Cu self-adatom on Cu(100) with 25 at.% Ag in the outermost layer; r²SCAN+rVV10 (remark: the added element's arrangement is assumed); nearest-neighbour distance to Cu at the preferred adsorption site: 2.34 Å; height above the topmost atom of the clean surface at the most stable adsorption site: 1.36 Å; Bader charge in the ground-state adsorption site: 0.00 e; magnitude of the adatom's Hirshfeld magnetic moment (spin only) at the lowest-energy site: 0.00 Bohr magnetons